Simulation summary

B1 CsI by TPSS (remark: doubtful: it includes the strain energy of another functional's geometry) → energy per atom referenced to the CsCl-type structure -35.06 meV/atom
L10 PdCu (P4/mmm) by LDA → energy per atom referenced to the CsCl-type structure 1.16 meV/atom